| Compound | Space group | System | Functional | Result |
|---|---|---|---|---|
| SiO$_2$ | Ibam | Sb substitutional on Si | r2SCAN, against HSE06's band edges | E$_C$ − E$_D$ 4.29 eV; acceptor level above the VBM 4.01 eV; deepest defect energy level (above the VBM or below the CBM, whichever is closer) 3.62 eV |
| ZrNbSn | I4/mmm | - | r2SCAN meta-GGA | atomic volume 21.2 Å³/atom |
| ZnVB4C16N16 | P-3m1 | - | r2SCAN+rVV10 | ΔH$_f$ 0.15 eV atom⁻¹ |
| MgZn3O4 | Cm | - | r2SCAN meta-GGA | ΔH$_f$ -1.93 eV atom⁻¹ |